First-principles data

Crystal	Case	Functional	Remark	Isotropic ⁶⁹Ga hyperfine coupling a [MHz]	Axial ⁶⁹Ga hyperfine coupling b (A∥ = a + 2b) [MHz]
hexagonal GaN	Mn-Sc pair (MnGa–ScGa), charge +2, spin 1, about Cs symmetry, nucleus: Ga with 4 N at 1.92 to 2.04 Å, 3.21 Å from the atom with the most spin, mean of 2 alike	r²SCAN on HSE06 geometries	the isotropic part lacks core polarization; in a test radical the isotropic part was over 25% off the all-electron value	26.4	2.10